Relaxed structures from a DFT study of these cases:
- an O vacancy with added 2 H near the interface of SiO2 on the polar faces of Al0.25Ga0.75N
- an O vacancy near the interface of SiO2 on the polar faces of Al0.25Ga0.75N

They can include metastable forms and reference structures, such as a clean host or a free molecule. Learned potentials proposed many of the starting structures, and made any amorphous part.

A periodic cell (Al20Ga59H8N75O72Si33), relaxed in r2SCAN:
267
Lattice="11.4786 0 0 -0.4415 11.4701 0 0.8757 -0.6175 24.9292" pbc="T T T"
N 2.261 8.853 0.427
N 8.458 7.194 0.494
N 4.584 11.07 0.569
N 9.363 4.169 0.666
N 6.206 4.906 0.729
N 3.259 5.729 0.7
N 0.12 6.458 0.68
N 5.39 7.941 0.667
N 0.996 3.407 0.831
N 10.716 9.575 0.823
N 7.744 10.333 0.82
N 1.834 0.424 0.85
N 10.335 1.149 0.913
N 7.184 1.915 0.851
N 4.093 2.713 0.944
Ga 7.993 5.418 1.241
Ga 1.881 7.043 1.241
Ga 10.256 7.725 1.217
Ga 4.057 9.307 1.196
Ga 6.753 0.096 1.33
Ga 3.702 0.861 1.286
Ga 11.115 4.712 1.318
Ga 7.179 8.528 1.296
Al 1.012 10.077 1.265
Al 0.553 1.671 1.442
Ga 8.971 2.405 1.386
Ga 2.745 3.99 1.413
Al 4.982 6.185 1.359
Al 9.445 10.868 1.411
Ga 5.871 3.183 1.485
N 7.989 5.461 3.226
N 1.93 7.027 3.228
N 10.232 7.734 3.193
N 7.114 8.5 3.241
N 4.063 9.239 3.197
N 1.057 9.999 3.18
N 6.727 0.105 3.281
N 3.682 0.87 3.264
N 0.583 1.664 3.305
N 8.927 2.422 3.329
N 2.764 4.014 3.347
N 11.126 4.705 3.265
N 4.964 6.232 3.26
N 9.398 10.813 3.284
N 5.865 3.221 3.397
Al 5.377 8.002 3.847
Ga 10.734 9.518 3.835
Ga 1.905 0.345 3.856
Ga 10.277 1.142 3.903
Ga 7.164 1.89 3.95
Ga 4.078 2.668 3.929
Ga 0.987 3.455 3.931
Ga 9.348 4.225 3.906
Al 6.274 4.99 3.908
Al 3.218 5.766 3.89
Ga 0.124 6.497 3.852
Ga 8.469 7.234 3.868
Al 2.338 8.773 3.855
Ga 7.614 10.291 3.89
Ga 4.526 11.034 3.896
N 1.886 0.36 5.803
N 10.264 1.136 5.837
N 6.276 4.985 5.805
N 3.184 5.776 5.793
N 0.143 6.468 5.825
N 8.468 7.253 5.818
N 5.36 8.039 5.758
N 2.354 8.752 5.775
N 10.715 9.529 5.778
N 7.565 10.327 5.845
N 7.142 1.857 5.888
N 4.068 2.665 5.873
N 0.949 3.468 5.866
N 9.394 4.231 5.854
N 4.543 11.022 5.866
Ga 0.56 1.644 6.44
Ga 8.93 2.419 6.441
Ga 2.741 3.982 6.439
Al 11.131 4.721 6.434
Al 1.882 7.006 6.408
Ga 10.25 7.753 6.417
Al 4.082 9.265 6.431
Ga 1.003 10.038 6.412
Ga 9.373 10.803 6.408
Al 6.709 0.106 6.459
Ga 3.648 0.857 6.461
Ga 5.85 3.202 6.483
Ga 8.03 5.474 6.503
Ga 4.961 6.259 6.489
Ga 7.125 8.52 6.461
N 11.123 4.697 8.321
N 1.885 6.992 8.311
N 4.111 9.233 8.345
N 9.362 10.802 8.34
N 6.695 0.131 8.355
N 3.611 0.898 8.429
N 0.58 1.609 8.39
N 8.922 2.408 8.367
N 5.818 3.237 8.445
N 2.776 3.946 8.38
N 10.213 7.771 8.352
N 7.082 8.491 8.42
N 0.992 10.099 8.359
N 7.984 5.444 8.461
N 5.01 6.248 8.483
Ga 10.242 1.121 8.943
Al 4.071 2.695 8.938
Ga 0.075 6.499 8.917
Ga 2.304 8.8 8.95
Al 1.868 0.36 8.974
Ga 7.161 1.921 9.026
Ga 0.989 3.437 8.979
Ga 9.367 4.179 9.027
Ga 3.219 5.721 9.038
Ga 10.694 9.544 8.997
Ga 7.586 10.295 8.955
Ga 4.507 11.029 8.993
Al 6.27 4.963 9.139
Ga 8.46 7.248 9.068
Al 5.374 8.012 9.117
N 4.05 2.713 10.797
N 11.586 6.531 10.835
N 1.858 0.395 10.893
N 10.254 1.134 10.884
N 0.96 3.377 10.922
N 2.26 8.769 10.881
N 10.67 9.569 10.927
N 7.587 10.314 10.869
N 7.232 1.921 10.985
N 9.397 4.104 10.962
N 3.147 5.757 11.039
N 8.472 7.239 11.006
N 4.457 11 10.995
N 6.271 4.942 11.109
N 5.322 8.063 11.073
Al 1.82 7.021 11.225
Ga 3.657 0.934 11.27
Al 0.524 1.618 11.367
Ga 9.333 10.813 11.446
Ga 6.695 0.126 11.505
Ga 11.17 4.734 11.489
Al 8.984 2.371 11.599
Ga 5.791 3.096 11.614
Ga 7.165 8.547 11.63
Ga 2.714 3.914 11.651
Ga 8.118 5.431 11.676
Ga 10.255 7.78 11.679
Al 3.925 9.259 11.682
Ga 0.949 10.056 11.668
Ga 4.935 6.248 11.808
O 11.657 1.298 13.129
O 5.26 2.154 13.128
H 2.73 3.725 13.169
O 11.418 5.209 13.226
H 10.447 7.88 13.194
H 0.823 10.166 13.197
O 6.867 -0.084 13.273
O 3.232 9.137 13.278
O 8.721 5.309 13.388
O 7.569 8.941 13.385
O 9.474 -0.303 13.596
O 4.959 6.22 13.643
H 0.834 1.235 13.838
Si 9.99 1.33 13.789
Si 7.486 10.424 13.978
Si 10.127 5.318 14.174
Si 5.358 2.356 14.725
O 6.473 3.546 14.928
Si 3.233 9.178 14.895
Si 4.311 6.305 15.118
O 3.84 2.666 15.225
O 10.233 4.028 15.155
O 3.117 5.184 15.233
O 10.171 6.584 15.211
O 4.346 10.301 15.165
O 10.56 1.528 15.313
O 3.596 7.712 15.412
O 7.018 10.489 15.527
O 1.243 3.151 15.57
O 5.876 1.141 15.653
Si 2.77 3.716 15.817
O 1.879 9.522 15.768
Si 11.137 2.959 15.923
Si 5.526 11.03 15.959
O 7.943 5.506 16.058
Si 7.288 4.011 16.244
O 5.364 6.234 16.376
Si 9.074 6.66 16.385
O 8.683 8.239 16.597
O 10.929 9.694 16.711
O 8.341 2.897 16.771
Si 1.008 9.407 17.141
O 2.971 3.79 17.398
Si 9.493 9.387 17.428
O 10.81 3.01 17.513
O 6.204 4.08 17.456
O 5.232 10.671 17.492
O 8.582 10.702 17.744
Si 5.785 5.603 17.82
O 9.652 6.216 17.834
O 1.096 7.969 17.941
Si 9.282 2.904 18.106
O 1.518 10.562 18.192
O 7.084 6.202 18.636
Si 3.184 4.619 18.751
O 4.493 5.584 18.773
O 9.914 8.881 18.914
Si 5.534 -0.372 19.036
O 9.147 1.551 18.953
O 1.914 5.591 18.953
Si 8.624 5.741 19
Si 8.576 0.052 19.099
O 8.828 4.129 19.076
O 4.554 0.921 19.162
Si 1.473 7.108 19.286
O 7.014 0.121 19.422
Si 1.761 -0.359 19.717
O 3.412 3.45 19.823
O 4.589 9.77 19.847
O 2.131 1.202 19.921
O 2.723 7.862 19.981
Si 3.608 1.876 20.089
Si 10.054 9.815 20.24
O 11.276 10.853 20.153
O 11.72 6.887 20.344
O 9.07 6.44 20.378
O 8.758 10.752 20.384
Si 3.365 9.15 20.719
O 2.242 10.313 20.775
Si 10.333 7.115 21.134
O 10.201 8.708 21.385
O 4.313 1.922 21.536
O 5.75 -0.241 22.092
O 3.66 8.693 22.258
Si 5.226 1.175 22.612
O 10.193 6.476 22.656
O 6.158 8.643 23.136
O 5.327 4.185 23.219
O 1.549 7.322 23.211
O 11.484 4.243 23.272
O 2.731 4.724 23.318
O 6.432 1.944 23.382
O 10.152 1.918 23.367
O 8.763 4.119 23.353
O 7.406 6.267 23.382
O 8.173 -0.549 23.549
O 1.52 0.898 23.475
O 4.678 6.611 23.514
O 8.734 8.343 23.534
Si 2.676 8.402 23.533
Ga 5.99 10.374 23.517
O 1.968 9.88 23.642
O 10.311 10.369 23.608
O 4.103 0.666 23.747
Ga 7.002 3.732 23.714
Ga 1.158 5.583 23.653
Si 8.961 6.761 23.683
Si 10.184 3.465 23.777
Si 4.183 5.085 23.825
Si 6.145 7.242 23.817
Ga 11.254 0.611 23.862
Si 2.682 -0.041 24.019
Si 8.837 9.871 23.977
H 1.9 2.78 24.734
H 11.538 9.049 24.731
H 8.018 1.272 24.754
H 5.062 2.148 24.861

A periodic cell (Al20Ga59H8N75O72Si33, charge +2), relaxed in r2SCAN:
267
Lattice="11.4786 0 0 -0.4415 11.4701 0 0.8757 -0.6175 24.9292" pbc="T T T"
N 8.513 7.15 0.517
N 2.33 8.813 0.476
N 4.649 11.049 0.604
N 9.436 4.135 0.711
N 0.189 6.424 0.735
N 5.44 7.916 0.716
N 6.264 4.873 0.775
N 3.32 5.695 0.753
N 1.915 0.402 0.891
N 7.256 1.887 0.89
N 1.065 3.375 0.875
N 10.782 9.542 0.867
N 7.812 10.312 0.876
N 10.406 1.111 0.952
N 4.163 2.675 0.973
Ga 10.32 7.691 1.241
Ga 4.121 9.287 1.228
Ga 3.776 0.829 1.323
Ga 8.058 5.38 1.264
Ga 1.95 7.014 1.285
Ga 7.244 8.499 1.317
Al 1.084 10.048 1.283
Ga 6.817 0.068 1.358
Ga 9.048 2.37 1.418
Ga 2.817 3.953 1.446
Ga 11.186 4.679 1.357
Al 5.047 6.156 1.395
Al 0.625 1.638 1.473
Ga 5.938 3.15 1.515
Al 9.518 10.836 1.452
N 10.319 7.706 3.235
N 4.148 9.215 3.247
N 1.143 9.969 3.219
N 6.814 0.074 3.325
N 3.767 0.841 3.315
N 0.668 1.631 3.348
N 11.215 4.673 3.316
N 8.079 5.429 3.264
N 5.046 6.203 3.308
N 2.015 6.999 3.287
N 7.202 8.468 3.28
N 9.491 10.779 3.335
N 9.018 2.389 3.376
N 5.947 3.187 3.438
N 2.848 3.98 3.393
Ga 1.989 0.31 3.881
Ga 10.367 1.108 3.938
Ga 9.436 4.195 3.934
Al 6.365 4.959 3.922
Al 3.301 5.734 3.92
Ga 0.209 6.467 3.881
Ga 8.561 7.204 3.89
Al 5.465 7.977 3.871
Al 2.426 8.749 3.891
Ga 10.829 9.485 3.87
Ga 7.706 10.26 3.912
Ga 4.615 11.004 3.925
Ga 7.253 1.857 3.97
Ga 4.161 2.638 3.959
Ga 1.073 3.42 3.964
N 1.987 0.324 5.846
N 6.385 4.956 5.83
N 3.279 5.742 5.844
N 5.467 8.016 5.801
N 2.462 8.73 5.836
N 10.834 9.498 5.837
N 10.373 1.1 5.894
N 7.247 1.828 5.923
N 4.161 2.639 5.925
N 1.048 3.43 5.92
N 9.5 4.202 5.901
N 0.246 6.437 5.876
N 8.586 7.226 5.857
N 7.682 10.3 5.888
N 4.65 10.994 5.915
Al 1.979 6.984 6.428
Ga 9.49 10.765 6.447
Al 6.822 0.075 6.473
Ga 3.746 0.821 6.477
Ga 0.673 1.602 6.475
Ga 9.036 2.389 6.454
Ga 5.955 3.172 6.478
Ga 2.831 3.948 6.468
Al 11.238 4.692 6.465
Ga 8.138 5.451 6.515
Ga 5.069 6.227 6.475
Ga 10.364 7.724 6.457
Ga 7.245 8.492 6.466
Al 4.194 9.242 6.466
Ga 1.117 10.016 6.466
N 6.828 0.1 8.387
N 9.04 2.38 8.399
N 11.249 4.669 8.377
N 1.997 6.978 8.354
N 10.356 7.746 8.418
N 7.228 8.464 8.439
N 4.251 9.215 8.423
N 9.508 10.756 8.413
N 3.724 0.868 8.453
N 0.713 1.559 8.451
N 5.927 3.206 8.456
N 2.863 3.916 8.46
N 8.099 5.43 8.491
N 5.129 6.214 8.486
N 1.144 10.079 8.452
Al 4.189 2.641 8.915
Ga 10.372 1.097 8.95
Ga 7.267 1.897 9.005
Ga 1.058 3.368 9.013
Ga 9.479 4.164 9.017
Ga 3.338 5.725 8.993
Ga 0.203 6.467 8.978
Ga 2.44 8.761 8.978
Ga 7.713 10.262 8.971
Ga 4.629 11.056 9.004
Al 2.019 0.344 9.095
Al 6.383 4.927 9.126
Ga 8.597 7.23 9.096
Al 5.541 7.958 9.079
Ga 10.861 9.507 9.06
N 4.158 2.683 10.783
N 10.355 1.126 10.901
N 0.26 6.499 10.914
N 7.748 10.278 10.909
N 2.041 0.372 11.044
N 7.32 1.908 10.99
N 9.521 4.084 10.961
N 8.623 7.229 11.046
N 2.488 8.707 10.982
N 4.62 11.026 11.035
N 1.054 3.29 11.067
N 6.38 4.902 11.099
N 3.277 5.728 11.058
N 5.511 7.989 11.054
N 10.903 9.548 11.056
Ga 2.821 3.905 11.242
Al 1.962 6.982 11.332
Al 4.209 9.254 11.347
Ga 9.512 10.787 11.359
Ga 6.877 0.101 11.543
Al 9.071 2.353 11.455
Ga 3.845 0.965 11.608
Al 0.609 1.49 11.616
Ga 5.893 3.072 11.6
Ga 11.268 4.704 11.558
Ga 8.218 5.408 11.644
Ga 7.328 8.523 11.689
Ga 1.202 10.04 11.741
Ga 5.08 6.191 11.819
Ga 10.4 7.739 11.77
O 5.062 1.97 13
O 11.629 0.885 13.203
O 7.065 0.086 13.313
H 9.355 1.913 13.329
O 11.431 5.144 13.298
H 10.525 7.849 13.291
O 8.719 5.227 13.355
O 7.402 8.953 13.457
O 1.764 9.787 13.457
O 4.966 6.01 13.626
H 2.614 0.495 13.751
H 2.776 1.207 13.92
Si 10.309 0.894 14.114
Si 7.395 10.413 14.135
O 9.011 10.975 14.072
Si 10.094 5.212 14.193
O 3.25 7.785 14.345
Si 5.134 2.332 14.611
O 6.359 3.42 14.684
Si 2.7 9.291 14.672
O 4.04 10.231 14.682
Si 4.042 6.448 14.887
O 3.656 2.923 14.951
O 10.079 3.854 15.067
O 2.839 5.356 15.121
O 10.115 6.467 15.225
O 5.411 1.064 15.549
O 6.585 10.404 15.544
O 10.644 1.432 15.576
O 1.089 3.303 15.66
Si 2.61 3.879 15.76
O 7.694 5.636 15.803
Si 5.05 10.924 15.77
Si 11.018 2.973 16.023
Si 7.043 4.139 15.992
O 1.962 9.32 16.087
O 4.879 6.671 16.293
Si 8.905 6.665 16.273
O 8.624 8.269 16.439
O 10.925 9.615 16.635
O 8.041 3.068 16.669
O 5.799 4.353 17.005
O 4.524 10.535 17.236
O 2.944 3.885 17.308
Si 0.906 9.301 17.305
Si 9.453 9.391 17.296
O 8.587 10.752 17.483
O 10.505 3.139 17.552
Si 5.464 5.826 17.605
O 9.361 6.168 17.74
Si 8.934 2.989 18.033
O 0.928 7.841 18.025
O 6.813 6.312 18.414
O 1.326 10.467 18.363
O 8.719 1.573 18.748
Si 3.068 4.599 18.743
O 4.303 5.654 18.704
Si 8.357 0.004 18.802
O 9.807 8.932 18.812
Si 4.771 10.946 18.795
O 6.782 -0.209 18.881
Si 8.3 5.785 18.908
O 8.417 4.164 19.032
O 4.413 0.858 19.089
O 1.744 5.47 19.052
Si 1.288 6.992 19.372
O 3.348 3.369 19.731
O 4.326 9.694 19.741
Si 1.589 -0.416 19.879
O 2.051 1.126 20.053
Si 3.539 1.807 20.085
O 2.521 7.751 20.085
O 8.526 10.79 20.141
Si 9.826 9.844 20.168
O 8.779 6.475 20.278
O 11.469 6.842 20.338
O 11.081 10.854 20.286
Si 3.199 9.065 20.739
O 2.06 10.205 20.906
Si 10.057 7.107 21.062
O 9.856 8.702 21.294
O 4.345 1.879 21.483
O 5.813 -0.267 22.065
O 3.654 8.637 22.247
Si 5.262 1.147 22.577
O 10.037 6.434 22.559
O 6.145 8.623 23.188
O 5.367 4.168 23.258
O 11.488 4.28 23.301
O 1.574 7.293 23.276
O 6.46 1.918 23.366
O 10.228 1.894 23.411
O 8.798 4.083 23.423
O 2.77 4.666 23.38
O 7.387 6.224 23.432
O 1.576 0.851 23.518
Ga 6.04 10.37 23.514
O 8.229 -0.581 23.59
O 4.676 6.594 23.573
O 8.723 8.302 23.63
Si 2.732 8.35 23.57
O 10.364 10.314 23.642
O 4.16 0.633 23.734
Ga 7.035 3.692 23.738
Ga 1.215 5.553 23.698
Si 8.942 6.712 23.711
O 2.041 9.833 23.726
Si 10.234 3.442 23.817
Ga 11.309 0.562 23.888
Si 4.22 5.052 23.875
Si 6.15 7.222 23.863
Si 8.887 9.834 24.026
Si 2.752 -0.076 24.052
H 8.098 1.243 24.792
H 1.973 2.75 24.778
H 11.602 9.018 24.775
H 5.129 2.096 24.886

A periodic cell (Al20Ga59H8N75O72Si33, charge +4), relaxed in r2SCAN:
267
Lattice="11.4786 0 0 -0.4415 11.4701 0 0.8757 -0.6175 24.9292" pbc="T T T"
N 2.292 8.834 0.45
N 8.489 7.18 0.5
N 4.621 11.064 0.589
N 9.4 4.151 0.709
N 3.293 5.714 0.727
N 0.156 6.439 0.722
N 5.418 7.933 0.684
N 6.24 4.891 0.768
N 7.78 10.323 0.847
N 1.868 0.406 0.885
N 7.224 1.9 0.894
N 1.027 3.386 0.877
N 10.746 9.563 0.859
N 10.366 1.127 0.95
N 4.13 2.695 0.98
Ga 10.288 7.71 1.225
Ga 4.089 9.299 1.2
Ga 3.738 0.843 1.3
Ga 8.029 5.405 1.253
Ga 1.92 7.028 1.259
Ga 7.21 8.516 1.301
Al 1.046 10.057 1.283
Ga 6.785 0.08 1.35
Ga 9.011 2.386 1.42
Ga 2.781 3.974 1.429
Ga 11.149 4.694 1.351
Al 5.016 6.176 1.373
Al 9.477 10.853 1.448
Al 0.585 1.647 1.476
Ga 5.909 3.166 1.512
N 10.267 7.718 3.221
N 4.099 9.223 3.225
N 1.092 9.979 3.217
N 6.767 0.085 3.326
N 3.716 0.846 3.297
N 11.161 4.682 3.318
N 8.031 5.441 3.263
N 5 6.217 3.286
N 1.967 7.008 3.261
N 7.151 8.483 3.264
N 9.435 10.797 3.338
N 0.613 1.635 3.358
N 8.97 2.396 3.39
N 5.906 3.195 3.441
N 2.801 3.99 3.381
Ga 1.946 0.319 3.872
Ga 4.113 2.64 3.933
Ga 1.028 3.429 3.947
Ga 9.381 4.203 3.928
Al 6.308 4.973 3.911
Al 3.255 5.747 3.896
Ga 0.162 6.484 3.855
Ga 8.505 7.22 3.874
Al 5.413 7.987 3.854
Al 2.378 8.753 3.869
Ga 10.773 9.495 3.851
Ga 7.651 10.265 3.907
Ga 4.56 11.011 3.904
Ga 10.315 1.118 3.95
Ga 7.205 1.866 3.977
N 6.308 4.967 5.826
N 3.223 5.754 5.817
N 8.506 7.24 5.848
N 5.4 8.024 5.789
N 2.395 8.73 5.813
N 10.758 9.505 5.822
N 1.933 0.332 5.851
N 10.309 1.107 5.947
N 4.106 2.629 5.9
N 0.994 3.431 5.912
N 9.426 4.199 5.921
N 0.18 6.45 5.854
N 7.614 10.298 5.895
N 4.584 10.998 5.901
N 7.192 1.833 5.96
Ga 2.794 3.959 6.426
Al 11.182 4.703 6.418
Al 1.92 6.982 6.41
Ga 10.288 7.728 6.423
Al 4.121 9.246 6.446
Ga 1.048 10.01 6.423
Ga 9.415 10.75 6.439
Al 6.746 0.065 6.463
Ga 3.697 0.825 6.476
Ga 0.63 1.612 6.46
Ga 8.968 2.396 6.478
Ga 5.876 3.186 6.462
Ga 8.055 5.469 6.484
Ga 4.994 6.246 6.479
Ga 7.158 8.494 6.474
N 11.185 4.679 8.322
N 1.925 6.96 8.338
N 6.735 0.072 8.385
N 2.831 3.919 8.385
N 10.247 7.746 8.389
N 4.149 9.216 8.389
N 1.04 10.068 8.395
N 9.417 10.736 8.44
N 3.666 0.857 8.49
N 0.662 1.563 8.51
N 5.839 3.218 8.453
N 8.006 5.447 8.471
N 5.047 6.234 8.501
N 7.111 8.468 8.476
N 8.969 2.375 8.554
Ga 10.332 1.05 8.876
Ga 1.062 3.44 8.942
Ga 9.423 4.249 8.936
Ga 0.118 6.484 8.905
Ga 2.345 8.765 8.948
Al 1.961 0.283 9.033
Ga 7.107 1.866 8.955
Al 4.099 2.662 8.95
Ga 3.269 5.689 9.022
Ga 10.795 9.476 9.045
Ga 7.611 10.252 8.985
Ga 4.551 10.997 9.029
Al 6.291 4.944 9.108
Ga 8.494 7.243 9.08
Al 5.393 7.988 9.137
N 4.08 2.691 10.819
N 0.133 6.501 10.844
N 1.026 3.369 10.908
N 9.441 4.146 10.919
N 2.263 8.733 10.881
N 10.325 1.12 11.02
N 7.226 1.867 10.958
Al 8.981 2.381 10.957
N 3.191 5.725 11.04
N 10.792 9.512 11.029
N 7.646 10.282 10.957
N 1.933 0.334 11.052
N 6.303 4.909 11.106
N 8.501 7.221 11.063
N 5.311 8.06 11.133
N 4.545 10.99 11.106
Al 0.614 1.617 11.157
Al 1.86 6.981 11.153
Ga 9.439 10.762 11.307
Ga 3.742 0.934 11.398
Ga 11.235 4.705 11.414
Ga 6.786 0.095 11.563
Ga 5.817 3.071 11.578
Ga 8.127 5.401 11.563
Ga 2.766 3.908 11.67
Ga 10.309 7.722 11.73
Ga 7.158 8.506 11.667
Al 3.877 9.276 11.663
Ga 4.953 6.221 11.809
Ga 1.025 10.049 11.919
O 5.343 1.983 13.078
O 2.734 9.514 13.141
H 2.78 3.719 13.184
O 11.451 5.047 13.177
H 10.443 7.747 13.265
O 7.464 0.02 13.405
O 8.752 5.116 13.435
O 7.397 8.848 13.463
O 5.078 6.121 13.644
O 0.141 10.621 13.598
H 7.057 0.683 13.998
H 8.091 5.367 14.117
Si 10.287 4.892 14.217
Si 7.6 10.152 14.331
O 9.16 10.54 14.593
Si 5.348 2.345 14.661
Si 3.078 9.304 14.733
O 10.291 3.381 14.801
O 6.485 3.521 14.799
O 4.256 10.392 14.835
Si 10.721 10.931 14.869
Si 4.303 6.363 15.046
O 3.545 7.797 14.965
O 3.879 2.697 15.178
O 3.133 5.233 15.232
O 10.327 6.08 15.315
O 11.287 0.98 15.414
O 5.952 1.077 15.494
O 1.311 3.186 15.538
O 6.696 10.247 15.654
Si 11.315 2.579 15.807
Si 2.814 3.751 15.813
O 1.914 9.623 15.821
O 7.918 5.487 15.885
Si 5.271 10.989 15.925
Si 7.218 3.993 16.168
Si 9.16 6.502 16.347
O 8.922 8.135 16.346
O 10.949 9.9 16.347
O 5.27 6.424 16.378
O 8.281 2.897 16.652
Si 9.506 9.386 17.214
Si 1.043 9.485 17.168
O 10.765 2.823 17.317
O 6.075 4.137 17.285
O 3.034 3.774 17.386
O 4.631 10.726 17.354
O 8.537 10.639 17.457
Si 5.699 5.649 17.768
O 9.599 6.157 17.836
O 1.024 8.015 17.839
Si 9.256 2.813 17.964
O 1.314 10.655 18.231
O 7.061 6.134 18.545
O 10.129 9.024 18.643
O 9.051 1.437 18.749
Si 3.132 4.629 18.746
Si 8.445 -0.046 18.829
O 1.854 5.619 18.812
O 4.452 5.585 18.765
Si 5.298 -0.35 18.931
O 6.868 -0.003 18.961
O 8.816 4.022 18.957
Si 8.566 5.631 18.983
O 4.465 1.008 19.19
Si 1.397 7.113 19.215
Si 1.622 -0.31 19.817
O 4.437 9.817 19.798
O 3.283 3.493 19.86
O 2.641 7.874 19.888
O 2.058 1.221 20.03
Si 9.972 9.817 20.099
O 8.57 10.595 20.085
Si 3.528 1.928 20.172
O 11.628 6.898 20.238
O 11.119 10.933 20.22
O 9.011 6.317 20.35
Si 3.259 9.137 20.702
O 2.087 10.253 20.779
Si 10.255 7.065 21.083
O 10.007 8.66 21.186
O 4.292 1.961 21.581
O 5.784 -0.208 22.067
O 3.62 8.651 22.202
Si 5.236 1.19 22.63
O 10.172 6.485 22.61
O 5.372 4.211 23.229
O 1.559 7.301 23.236
O 6.136 8.652 23.154
O 11.492 4.259 23.299
O 2.761 4.694 23.347
O 6.441 1.949 23.41
O 10.182 1.909 23.407
O 8.793 4.128 23.402
O 7.41 6.27 23.389
O 1.551 0.876 23.507
O 4.672 6.623 23.543
O 8.752 8.336 23.548
Si 2.702 8.37 23.543
Ga 6.021 10.395 23.504
O 8.209 -0.555 23.562
O 10.344 10.348 23.607
Ga 7.03 3.73 23.741
Ga 1.198 5.56 23.691
Si 8.968 6.75 23.686
O 2.02 9.86 23.668
O 4.138 0.64 23.768
Si 10.213 3.456 23.813
Si 4.21 5.08 23.845
Si 6.151 7.246 23.828
Ga 11.282 0.592 23.888
Si 8.87 9.861 23.996
Si 2.715 -0.06 24.051
H 8.068 1.261 24.796
H 1.927 2.752 24.779
H 11.562 9.047 24.766
H 5.112 2.129 24.896
